| formula | space group | system | observed | functional | calculated smallest direct gap [eV] |
|---|---|---|---|---|---|
| ZrSiO₄ | I-4m2 | - | - | HSE | 4.944 |
| RbCu3O2 | P-3m1 | - | - | LAK | 1.675 |
| TlInSeCl₆ | I-4 | -1.6% [001] uniaxial strain | - | GW (G₀W₀@r²SCAN) | 4.121 |
| Sc₂CuAgSn₂S₆ | Cm | -1% [100] uniaxial strain | - | HSE | 2.038 |
| Na₂TlPS₄ | I-42m | - | - | SG4 | 2.765 |
| AlB₂N₃ | P3m1 | (11-20) in-plane biaxial strain of +2% | - | evGW0@r²SCAN | 5.918 |
| Cd₄S₃Se | R3m | - | - | LDA | 0.643 |
| AgIO3 | R3m | - | AgIO3 (Pca21): band gap 3.4 eV (approximate value) | GW (G₀W₀@PBE) | 3.640 |